DFT results

Sc_{Zr} in Cs2ZrF6 (cesium hexafluorozirconate) [P-3m1] was studied in r2SCAN with HSE06 band edges (remark: further charges may be stable), where its zero phonon line (electron capture at charge 0) equals 5.69 eV, its relaxation energy (electron capture at charge 0) equals 2.68 eV, its mean phonon energy (electron capture at charge 0) equals 49 meV, its lower bound on the Huang Rhys factor (electron capture at charge 0) equals 54.7, its classical barrier to nonradiative capture (electron capture at charge 0) equals 0.85 eV and its emission peak if radiative (electron capture at charge 0) equals 3.02 eV.